Computed values

| Compound | Symmetry | System | Theory | Remark | Most negative stable charge state [e] |
|---|---|---|---|---|---|
| monoclinic HfO2 | P21/c | Ba on Hf's site next to interstitial Li | HSE06 | shallow levels aren't counted | -1 |